Simulation summary

Compound; Space group; System; Method; Remark; Result; lab value
NiCu8(0 0 1) slab; I4/mmm; 3.6-Å-thick slab; r²SCAN+rVV10; -; calculated band gap 0.0 eV; -
YbHg2; P6/mmm; Sc_Yb, site fraction 1/12; DFT-HSE06; -; density of states within about 0.4 eV of the Fermi level 0.368 states/eV per atom; -
In2GaP2Sb(0 1 0) slab; Cm; 6.3-Å-thick slab; DFT-HSE06; -; "mean distance to the nearest neighbour 2.473 Å; distance between the film's outermost nuclei 5.048 Å; shortest distance between two atoms 2.321 Å"; -
ZnBi2O6; P-31m; neutral V_O, supercell of 27 atoms; DFT-PBEsol; -; density of states within about 0.4 eV of the Fermi level 0.149 states/eV per atom; -
NaLiH2S2; C2; As_S, site fraction 1/8; r²SCAN+rVV10; -; "calculated widest gap near the Fermi level 1.376 eV; calculated gap between filled and empty levels 0.678 eV"; -
Bi2Sb4STe8; P1; As substituting for Bi (next to 2 S and 4 Te), 1 in 4; HSE06+D3(BJ); -; "calculated widest gap near the Fermi level 0.611 eV; calculated gap between filled and empty levels 0.611 eV"; -
CuNi2TeO6; R3; neutral V_Ni (site 2 of 2), supercell of 40 atoms; DFT-r2SCAN; doubtful; "density of states within about 0.4 eV of the Fermi level 0.257 states/eV per atom; spin polarisation near the Fermi level -92.26 %; net spin moment of the cell 4 μB; largest spin moment on one atom 1.660 μB"; -
InGa3N4; Pmm2; neutral N vacancy (next to 2 Ga and 2 In), 32-atom cell; DFT-r2SCAN; -; "mean outward shift of the defect site's first shell of neighbours -0.063 Å; largest shift of a host atom 0.240 Å"; -
Ti5Sn3; P63/mcm; -; r²SCAN+SOC; -; density of states within about 0.4 eV of the Fermi level 0.839 states/eV per atom; -
NaHS; Pmc21; -; PET-OMAD-S (machine-learned potential); -; volume 22 Å³/atom; -
HfNbMnCo; F-43m; neutral Mn vacancy, 32-atom cell; DFT-PBEsol; -; "density of states within about 0.4 eV of the Fermi level 0.785 states/eV per atom; spin polarisation near the Fermi level 22.11 %; net spin moment of the cell 7.114 μB; largest spin moment on one atom 1.096 μB"; -
corundum-type In2O3(11-20) slab; -; 11.0-Å-thick slab; HISS; -; calculated band gap 2.9 eV; bulk In2O3 (corundum (α), R-3c): optical gap = 3.7 eV
TlInSe; -; (100) film, ~11 Å thick, indexed on the ordered crystal's axes; DFT-PBEsol; -; density of states within about 0.2 eV of the Fermi level 0.151 states/eV per atom; -
MnAlTe4; P2/m; sheet, 1 layer; r²SCAN+rVV10; -; "spin polarisation near the Fermi level 16.38 %; largest spin moment on one atom 3.408 μB"; -
LaYRh2Ge4; C2/m; Pb_Ge (site 2 of 3), site fraction 1/16; HISS; -; density of states within about 0.4 eV of the Fermi level 0.270 states/eV per atom; -
Ti3Fe5RuSi3; Imm2; -; PBEsol+DMFT; -; "largest lasting moment of a d shell in the paramagnet 0.072 μB; largest instantaneous moment of a d shell 1.605 μB"; -